Simulation summary

r²SCAN+rVV10 predicts that an unsupported (100) nanosheet comprising 6 cationic layers of orthorhombic Pca21-HfO₂ (polar axis c, 1×2 cell, bare, doped with 2 N for O and 1 O vacancy per 51 Å² cell, dopants in the middle layers) (remark: not checked against measurements; the doped film is only metastable) has a mean number of cations bound to N of 4, an average N bond length of 2.120 Å, a mean Bader charge qB of nitrogen of -1.69 e, a shortest distance from O vacancy to N of 3.78 Å, a d_min(N–N) of 2.77 Å and an avg. bond-vector change (far from dopants) of 0.13 Å.